[DFT-HSE06] orthorhombic NiRb2Br2Cl2 [Cmmm, #65]: calculated Eg^dir = 2.88 eV
[r2SCAN+U] double perovskite FeCoLa2O6 [P21/c, #14]: effective electron mass at 5° to the ab-plane normal = 0.71 m₀, effective electron mass in the b direction = 2.1 m₀, electron effective mass at 5° from the a axis = 2.2 m₀
[r2SCAN+rVV10 shifted to the HSE06 gap] orthorhombic PaS2Cl [Cmcm, #63]: threshold energy for direct absorption of 10 per micrometer = 2.32 eV, direct-transition absorption coefficient α(589 nm) = 9.8 per μm
[DFT-r2SCAN] orthorhombic magnesium tin nitride: polaron-renormalized hole effective mass = 1.7 m₀
[r2SCAN with HSE06 band edges] monoclinic Al7BN8 [Cm, #8], substitutional vanadium on the aluminum site, site 4b at 0.34 0.24 0.17, in the growth that favours it most: defect formation energy at mid-gap = 1.26 eV
[DFT-r2SCAN] monoclinic RuRb2F8 [C2/m, #12]: fully spin-polarised energy range at the top of the valence band = 0.17 eV, onset of opposite-spin states above the bottom of the conduction band = 0.00 eV
[DFT-r2SCAN] Sr2RhAuIn4 [Amm2], 197Au Mössbauer spectrum: quadrupole splitting (QS) at the Au site = 1.39 mm/s, Au-site Vzz = 12.5 ×10²¹ V/m², EFG asymmetry (Au) = 0.58
[DFT-HSE06] rhombohedral LaAlO3 [R-3c], N on O's site next to N on O's site: Eb for Fermi energy at the valence band edge (> 0 is attractive) = -0.30 eV, Eb for Fermi energy at mid-gap (> 0 is attractive) = -0.20 eV, Eb for Fermi energy at the conduction band edge (> 0 is attractive) = -0.20 eV